[PBEsol] tetragonal CuIn₂PS₂(100) (I-4m2), 8.0 Å slab: E_vac − E_CBM = 4.53 eV
[PW91] cristobalite-type germania(001) (P4₁2₁2), 7.3 Å slab: E_vac − E_CBM = 6.20 eV
[HSE06@PBE] alpha-silver gallium oxide(11-20) (R-3m), 6.0 Å slab: E_vac − E_CBM = 4.29 eV
[r2SCAN] monoclinic In₄TeSe₂S (Cm), atomically thin sheet, 2L (remark: doubtful): E_vac − E_CBM = 4.18 eV